Computed values

[PBEsol] Al4SiO8 [C2/m]: atomic volume = 9.6 Å3/atom
[HSE06] AgInSeTe [R3m]: average DOS within approximately ±0.2 eV of the Fermi level = 0.167 states/eV per atom
[LDA] Ru2RhNiAl4 [P4mm] (remark: doubtful): average DOS within approximately ±0.2 eV of the Fermi level = 0.487 states/eV per atom
[PBEsol] VCrIr6 [P4/mmm]: G_VRH = 238.3 GPa, aggregate Young's modulus Y (VRH) = 582.8 GPa, stiffness matrix element C11 = 702.0 GPa, stiffness matrix element C12 = 120.0 GPa, stiffness matrix element C13 = 230.9 GPa, stiffness matrix element C33 = 585.2 GPa
[MACE-MPA-0 (machine-learned potential)] Ti4SnSiC2 [P-6m2]: atomic volume = 13.9 Å3/atom
[r2SCAN] ZnSe [I-43m]: density = 4.141 g cm⁻³, average nearest-neighbor distance ⟨d_NN⟩ = 2.374 angstrom, lattice parameter along the a axis = 7.737 angstrom, mean distance between the zinc site and the 4 closest atoms = 2.470 angstrom; vs experiment: ZnSe (phase not stated): density = 5.28 g/cm³ (4 K)
[TASK] Ca3MgZn2N2As2 [Pm], keeping the Ca3CdZn2N2As2 lattice: theoretical E_g (direct) = 1.867 eV
[r2SCAN] RhCo6Al [P-6m2]: atomic volume = 11.5 Å3/atom
[EAM (force field)] β1-Cu3Al [Fm-3m], (110) biaxial strain, ε = -0.75%: atomic volume = 11.2 Å3/atom
[PBEsol] MgAl2SnO6 [R3]: atomic volume = 9.8 Å3/atom
[rVV10] Si2H4O2SSe [Pc]: atomic volume = 14.7 Å3/atom
[HSE12] ScSF [P63/mmc]: theoretical E_g (direct) = 2.906 eV
[r2SCAN] NiS2 [Pnnm]: average DOS within approximately ±0.2 eV of the Fermi level = 0.766 states/eV per atom
[PBEsol] TiCoGe [P-62m]: atomic volume = 13.3 Å3/atom
[HLE17] Sb4AlN3As2 [Cm]: average DOS within approximately ±0.2 eV of the Fermi level = 0.125 states/eV per atom
[PBEsol] VNi2Ge [I4/mmm]: ΔE_f = -0.27 eV/atom
[PBEsol] Y2CoNi4Si3 [P-4m2]: spectral reflectance at 589 nm = 54.68 %, refractive index at a wavelength of 589 nm = 2.366, imaginary part of the refractive index at 589 nm = 3.091, refractive index at a wavelength of 193 nm = 1.909, imaginary part of the refractive index at 193 nm = 1.917
[TM] ScAuHg [P4/mmm], on the lattice of ScAuAg: average DOS within approximately ±0.2 eV of the Fermi level = 0.451 states/eV per atom
[PBEsol+DMFT] TaNbPt [P4/nmm]: largest paramagnetic-state d-shell local moment at long times = 0.090 Bohr magnetons, largest instantaneous d-electron local moment = 1.724 Bohr magnetons, quasiparticle mass renormalization = 1.046
[HSEsol] Pb3SnS2Se2 [Pmm2], ε_[100] = +1.5%, uniaxial: theoretical electronic band gap = 0.31 eV
[PBEsol] Cr5Ga2C3 [R-3m], at 4 GPa: atomic volume = 10.1 Å3/atom
[r2SCAN] MnCu4Hg5 [P4/mmm], (001) biaxial strain, ε = -1.2% (remark: doubtful): strain energy = 2.185 meV per atom
[HSE06] SnSi5N8 [F-43m]: electron effective mass m* = 0.44 mₑ
[r2SCAN] LuTaSe4 [P2/c]: theoretical electronic band gap = 0.77 eV
[PET-OMAD-S (machine-learned potential)] Pb3Sn3Se4Te2 [C2/m], under +2.25% shear between [010] and [001]: strain energy = 0.447 meV per atom, shear stress = 0.221 GPa
[PET-MAD-S 1.6 (machine-learned potential)] CsNa2Bi [Pmmn], keeping the RbNa2Bi lattice (remark: doubtful: it relaxed to a cell whose proportions differ from the given one's by over 8%): G_VRH = 5.92 GPa, aggregate Young's modulus Y (VRH) = 15.14 GPa, isotropic Poisson ratio (VRH) = 0.278, longitudinal wave velocity of the polycrystalline aggregate = 2.120 km s⁻¹, polycrystalline transverse sound velocity = 1.175 km s⁻¹, Debye temperature from elastic constants = 116.4 K
[r2SCAN] HfSiO4 [F-43m], -1.2% uniaxial strain along [110]: strain energy = 0.710 meV per atom, axial stress under uniaxial loading (tensile positive) = -0.818 GPa
[r2SCAN] α-SrSiO3, ε = +2.4% along [010], all other strain components zero: average nearest-neighbor distance ⟨d_NN⟩ = 1.791 angstrom, shortest bond length from Sr to its first coordination sphere = 2.478 angstrom, distance from Sr to its farthest first-shell neighbor = 2.800 angstrom
[PBEsol] Zr4Ga2S [C2/m]: average DOS within approximately ±0.2 eV of the Fermi level = 0.727 states/eV per atom
[PBEsol] LaF3 [P63/mmc]: ΔE_f = -4.16 eV/atom; vs experiment: LaF3 (P-3c1): formation enthalpy = -405 kcal/mol (298 K)
[HISS] Al4W5 [I4/mmm]: average DOS within approximately ±0.2 eV of the Fermi level = 0.418 states/eV per atom
[r2SCAN] ZnHgV2O7 [C2/m], C2 atomic arrangement with 67% mixed pairs: atomic volume = 13.3 Å3/atom